Calculated properties

PBEsol gives substitutional Ti on the vanadium site in tetragonal V2CaO4 (I41/amd) (1 of 8 replaced) (remark: doubtful: the moment doesn't fit the electron count, so bands are partly filled on this k-mesh) an electronic density of states near the Fermi level (within about 0.4 eV) of 0.666 states/eV per atom, a DOS spin polarization near E_F of 6.70 %, a net spin magnetic moment per cell of 1.624 Bohr magnetons and a maximum atom-resolved spin moment of 1.674 Bohr magnetons.
r2SCAN+rVV10 predicts that a neutral Fe vacancy (next to 4 Fe and 4 Mn) in MnFe2Al (F-43m) (32-atom cell) has an electronic density of states near the Fermi level (within about 0.4 eV) of 0.787 states/eV per atom, a DOS spin polarization near E_F of -8.55 %, a net spin magnetic moment per cell of 26.09 Bohr magnetons and a maximum atom-resolved spin moment of 3.485 Bohr magnetons.
r2SCAN+SOC gives a neutral Ir vacancy in Zr3Ti2Ir3 (P63/mcm) (32-atom cell) an electronic density of states near the Fermi level (within about 0.4 eV) of 0.968 states/eV per atom.
TM gives Ti2MnRh2AuGa2 (P-4m2) an electronic density of states near the Fermi level (within about 0.4 eV) of 0.440 states/eV per atom.
LDA gives a neutral C interstitial in Y5AgCu2 (I4/mcm) (32-atom cell) an electronic density of states near the Fermi level (within about 0.4 eV) of 1.146 states/eV per atom.
PBEsol predicts that substitutional Co on the Fe site in tetragonal NiPtFe2N (P4/mmm) (1 of 12 replaced) has an electronic density of states near the Fermi level (within about 0.4 eV) of 0.862 states/eV per atom, a DOS spin polarization near E_F of -52.22 %, a net spin magnetic moment per cell of 35.25 Bohr magnetons and a maximum atom-resolved spin moment of 2.467 Bohr magnetons.
PBEsol gives a neutral Te monovacancy (site 1 of 8) in trigonal Pd2PtHfTe8 (P3m1) (36-atom host supercell) an electronic density of states near the Fermi level (within about 0.4 eV) of 0.420 states/eV per atom.
r2SCAN predicts that substitutional Cd on the Al site in orthorhombic Sn3AlLa4 (Pmm2) (1 of 4 replaced) has an electronic density of states near the Fermi level (within about 0.4 eV) of 0.814 states/eV per atom.
rVV10 predicts that substitutional Pd on the In site (site 1 of 2) in rhombohedral In3Te4 (R-3m) (1 of 12 replaced) has an electronic density of states near the Fermi level (within about 0.4 eV) of 0.393 states/eV per atom.
r2SCAN predicts that a neutral Cr antisite on the W site in orthorhombic CrWB (Pnma) (24-atom host supercell) has an electronic density of states near the Fermi level (within about 0.4 eV) of 0.644 states/eV per atom.
r2SCAN predicts that RhCu2Al3 (P-3m1) has an electronic density of states near the Fermi level (within about 0.4 eV) of 0.240 states/eV per atom.
r2SCAN predicts that a neutral Fe monovacancy (site 1 of 2) in hexagonal Fe2Lu (P63/mmc) (36-atom host supercell) has an electronic density of states near the Fermi level (within about 0.4 eV) of 0.799 states/eV per atom, a DOS spin polarization near E_F of -45.44 %, a net spin magnetic moment per cell of 41.99 Bohr magnetons and a maximum atom-resolved spin moment of 2.340 Bohr magnetons.
PBEsol predicts that a neutral Se-on-Sb antisite (site 1 of 2) in Sc5Sb4Se (Immm) (30-atom cell) has an electronic density of states near the Fermi level (within about 0.4 eV) of 0.351 states/eV per atom.
HSE06 gives a neutral O interstitial in monoclinic CuYAs2 (C2/m) (32-atom host supercell) an electronic density of states near the Fermi level (within about 0.4 eV) of 0.104 states/eV per atom.
r2SCAN gives a neutral Se monovacancy in monoclinic Y6Te3Se2 (C2/m) (33-atom host supercell) an electronic density of states near the Fermi level (within about 0.4 eV) of 0.627 states/eV per atom.
MVS gives substitutional Li on the Nb site in A15 Nb3Te (dopant: Li, 4.17%) an electronic density of states near the Fermi level (within about 0.4 eV) of 0.519 states/eV per atom.